Calculated properties

compound; space group; method; result
Sc2Co3Al; P63/mmc; r2SCAN; "states at the Fermi level per eV per atom of its element (Sc 3d) 0.50; states at the Fermi level per eV per atom of its element (Co 3d) 0.83; states at the Fermi level per eV per atom of its element (Al 3p) 0.45"
Ag2GeP2; I-42d; r2SCAN; "colour CIELAB (L*) 74; colour CIELAB (a*) -3; colour CIELAB (b*) -1; colour CIELAB (C*) 4"
Pd5IrSe12; C2/m; r2SCAN+rVV10; resistivity times mean free path along worst axis 81.8 ×10⁻¹⁶ Ω m²
Cs2LiCeAt6; Fm-3m; r2SCAN+rVV10; site moments (Ce) 1.04 μB
ZnIn2SnP4; I-42m; r2SCAN; "electron density of states mass 0.093 m_e; effective density of conduction states at 300 K 7.1e+17 per cm³; distance to the next conduction band 0.68 eV; hole mass 0.44 m_e; hole density of states mass 1.1 m_e; effective density of valence states at 300 K 3e+19 per cm³"
MnAmS3; Pnma; r2SCAN; "magnetisation 1.22 T; spin polarisation at Fermi level 100 %"
La4Ga2N; I4/mmm; r2SCAN; "nearest neighbours (La–N) 2.50 Å; nearest neighbours (La–Ga) 3.08 Å"
Rb4YPu3O12; Immm; r2SCAN+U; "mean Bader charge (Rb) 0.84 e; mean Bader charge (Y) 2.27 e; mean Bader charge (Pu) 2.65 e; mean Bader charge (O) -1.13 e"
K2CdHfS4; P2/m; r2SCAN; "mean Bader charge (K) 0.81 e; mean Bader charge (Cd) 1.02 e; mean Bader charge (Hf) 2.30 e; mean Bader charge (S) -1.23 e"
Na2Pt(BO3)2; R-3; r2SCAN; "nearest neighbours (B–O) 1.38 Å; nearest neighbours (Pt–O) 2.02 Å; nearest neighbours (Na–O) 2.27 Å"
Rb3ScAs2; Ibam; r2SCAN+rVV10; "electron mass (along a) 0.40 m_e; electron mass (along b) 0.48 m_e; electron mass (along c) 0.50 m_e"
CrZn2Ga; P4/mmm; r2SCAN; "unscreened plasma energy of free electrons 4.23 eV; lowest plasmon 14.61 eV; sunlight absorbed by an opaque piece 43 %; daylight through a 10 nm film 14 %; mean interband ε2 from 800 to 2500 nm 27"